Calculated properties

| Crystal | Symmetry | Case | Functional | Energy difference ΔE with respect to the P4/mmm ordered configuration [meV per atom] |
|---|---|---|---|---|
| Sc2AsSb | Imma | - | r²SCAN | -23.92 |
| Au9AgIn2 | I4/mmm | ordering with I4/mmm symmetry, 56% of pairs unlike | SevenNet-0 (machine-learned potential) | -7.551 |